Calculated properties

According to r2SCAN+D3(BJ), YZnPS in R-3m has a volume of 21.6 Å³/atom. According to PBEsol, Zr substituting for W in MgWRh2 in P4/mmm (1 in 8) has a substitution energy of -1.02 eV. At the HSE12s level, the (101̄0) face of ZrTaAlC in P6₃mc, No. 186 (film thickness 8.2 Å) shows a density of states within about 0.2 eV of the Fermi level of 0.453 states/eV per atom. At the r2SCAN+D3(BJ) level, Zr₆AlAs₂ in P6̄2m, No. 189 shows a volume of 20.1 Å³/atom. According to r2SCAN, the (101̄0) face of Yb₃AuIn₃Ge₂ in P6̄2m, No. 189 (film thickness 12.6 Å) has a surface energy of 0.87 J/m2. According to r2SCAN, a neutral Al-site vacancy (next to 6 Al, 2 Ru and 4 W) in W₂RuCuAl₄ in Pmm2, No. 25 (32-atom supercell) has a mean outward shift of the defect site's first shell of neighbours of -0.053 Å and a largest shift of a host atom of 0.231 Å. According to r2SCAN+D3(BJ)+SOC, a neutral Ag-site vacancy (next to 3 Ag and 3 Te) in Ag₈SeTe₃ in P1, No. 1 (relative to the pure elements, supercell of 24 atoms) (remark: doubtful: it includes the strain energy of another functional's geometry) has a defect formation energy of 0.57 eV. At the LDA level, Fe₁₂Co₃Ni in Pm3̄m, No. 221 shows an energy of formation of 0.04 eV/atom. At the HISS level, Re substituting for Si in beta-Y2Si2O7 in C2/m (1 in 6) shows a calculated gap between filled and empty levels of 3.124 eV, a net spin moment of the cell of 1 μB and a largest spin moment on one atom of 0.530 μB. According to r2SCAN+D3(BJ), a neutral Hf-site vacancy (next to 6 Se) in Hf₃Ti₂S₂Se₈ in C2/m, No. 12 (45-atom supercell) (remark: doubtful: the cell, or its vacuum, may be too small for this result) has a mean outward shift of the defect site's first shell of neighbours of 0.026 Å and a largest shift of a host atom of 1.005 Å. According to r2SCAN, a neutral C-site vacancy (site 3 of 3) in Ti₂Hf₃C₃N₂ in R3m, No. 160 (40-atom supercell) has a density of states within about 0.4 eV of the Fermi level of 0.271 states/eV per atom. At the r2SCAN level, the (100) face of Ti₃PdAl₂ in Cmmm, No. 65 (film thickness 5.7 Å) shows a work function of 3.92 eV. At the r2SCAN level, a neutral Hf-site vacancy (site 2 of 3) in Hf₃Zr₃CN₅ in Pmm2, No. 25 (24-atom supercell) shows a density of states within about 0.4 eV of the Fermi level of 0.244 states/eV per atom. According to PBEsol, Na₂Sb₂Se₃S in Pm, No. 6 has a mean electron mass of 0.18 m_e. At the optB86b-vdW level, YHfSb in P4/nmm, No. 129 (remark: doubtful: it includes the strain energy of another functional's geometry) shows an energy of formation of -0.77 eV/atom. According to PET-OMAD-S (machine-learned potential), Ta₉Re₂Si₁₆ in P1, No. 1 (small pair separation) has an interaction energy of the pair (negative for attraction) of -0.638 eV. At the PBEsol level, Ca on the In site in delafossite silver indium oxide in R3̄m, No. 166 (1 out of 7) shows a substitution energy of -1.82 eV. According to r2SCAN, Nb₄Ag₃ in P6/mmm, No. 191 has an energy of formation of 0.32 eV/atom. According to mBEEF, InGa₂NAs₂ in P1, No. 1 has a density of states within about 0.4 eV of the Fermi level of 0.062 states/eV per atom. According to mBEEF, the (112̄0) face of Ba₂PdSe in R3̄m, No. 166 (film thickness 6.8 Å) has an ionization energy of 3.23 eV. At the HSE06 level, Be substituting for N in CN in Pnnm (1 in 16) shows a calculated widest gap near the Fermi level of 2.628 eV, a calculated gap between filled and empty levels of 1.117 eV, a net spin moment of the cell of 1 μB and a largest spin moment on one atom of 0.201 μB. At the r2SCAN level, the (010) face of Ag₇Cu₃ in Amm2, No. 38 (film thickness 4.0 Å) shows a work function of 4.47 eV. At the r2SCAN+rVV10 level, the (010) surface of La5CoAu2 in Pbam (18.6 Å film) shows a work function of 2.77 eV. At the LDA level, a neutral As-site vacancy (site 3 of 3) in Al₄PAs₃ in Pm, No. 6 (32-atom supercell) (remark: doubtful: the moment doesn't fit the electron count, so bands are partly filled on this k-mesh) shows a net spin moment of the cell of 0.815 μB and a largest spin moment on one atom of 0.055 μB.